Computed values

Formula, Symmetry, System, Functional, Remark, Result
Pd2Se3, R-3, -, DFT (PBEsol), -, density of states within about 0.2 eV of the Fermi energy 0.533 states/eV per atom
Li7TaO6, R3, [11-20]–[1-100] shear strain: +1.5%, hybrid DFT (HSE06), -, ⟨d_NN⟩ 1.915 Å; minimum first-shell distance around Ta 1.977 Å; maximum first-shell bond length around tantalum 2.026 Å
Fe4Ni3Pt2, Imm2, -, DFT (PBEsol), -, volume per atom 12.0 Å³/atom
TiCrP, P-62m, +0.8% biaxial strain in the (0001) plane, LAK, -, density of states within about 0.2 eV of the Fermi energy 0.494 states/eV per atom
Ca2LaAuTe4, P2/m, -, DFT (r2SCAN), -, volume per atom 32.3 Å³/atom
Gd2S3-type Y2O3, Pnma, "+1.6% biaxial strain in the (001) plane, other dimensions held", DFT (r2SCAN), -, strain energy 7.562 meV atom⁻¹; ⟨σ_∥⟩ (tension positive) 5.926 GPa
W3Se3S2Te, Cm, [100]–[010] shear strain: +4.5%, rev-vdW-DF2, -, calculated E_g (direct) 1.193 eV
ZnSnSeTe, Amm2, -, DFT (LDA), without LO-TO splitting, ω_max(Γ) 186 cm-1